Computed values

With derived from AMSET without the carriers' screening of phonons (r2SCAN's bands fitted to HSE06's, with spin-orbit coupling), and from the phonons' Boltzmann equation (r2SCAN+rVV10), we obtain for CaPb$_4$Se$_5$ [P4/nmm] a peak p-type ZT at 600 K with the lattice thermal conductivity scaled from 300 K of 0.63.

With derived from AMSET without the carriers' screening of phonons (r2SCAN's bands fitted to HSE06's, with spin-orbit coupling), and from the phonons' Boltzmann equation (r2SCAN), we obtain for AgCuZn$_2$Au$_2$Si$_2$Te$_8$ [P2] a peak p-type ZT at 600 K with the lattice thermal conductivity scaled from 300 K of 1.89.